Simulation summary

Calculations on a knocked-on silicon atom in SiC (silicon carbide) (P6$_{3}$mc) (single 20.6 eV recoil event, 4H structure, one of the nonequivalent lattice sites, 4-fold coordinated by C, 192-atom simulation cell, T = 0 K, initial velocity along [1 -0.01 -0.99 -0.23] at 4° to a nearest-neighbor direction, aimed 0.1 Å wide of the C atom 1.9 Å ahead) with HSE06 on r²SCAN geometries (remark: not checked against measurements) yield an E$_{stored}$ (relaxed defect configuration) of 10.69 eV.

Calculations on a knocked-on nitrogen atom in AlN (aluminum nitride) (P6$_{3}$mc) (wurtzite phase, primary knock-on atom with 4 Al nearest neighbors, 192-atom simulation cell, T = 0 K, initial velocity toward one of them ~3° off the bond, 3° from the vector to a nearest neighbor and 71° from the c-axis, aimed 0.1 Å wide of the Al atom 1.9 Å ahead, one 39.1 eV recoil event) with HSE06 on r²SCAN geometries (remark: not checked against measurements) yield an E$_{stored}$ (relaxed defect configuration) of 11.56 eV.

With r²SCAN, we obtain for a knocked-on germanium atom in Ge1 Si1 (F$\bar{4}$3m) (E$_{PKA}$ = 13.1 eV, single run, coordination 4 Si, 144-atom box, 0 K, recoil angle ≈3° to [111] and 68° to a PKA-to-neighbor bond vector, impact parameter b = 2.1 Å for Si 4.1 Å ahead) (remark: not checked against measurements) an E$_{stored}$ (relaxed defect configuration) of 7.09 eV.

Calculations on a knocked-on oxygen atom in HfO$_{2}$ (hafnium oxide) (192-atom monoclinic baddeleyite cell at 0 K, a < b < c setting, β = 99°, one event with 20.6 eV transferred to an atom bound to 4 Hf, knocked approximately 3° away from [001] and 50° away from a bonded neighbour, with the O atom 2.6 Å ahead lying 0.2 Å off the initial line of flight) with RPBE on r²SCAN geometries (remark: not checked against measurements) yield an E$_{stored}$ (relaxed defect configuration) of 5.24 eV.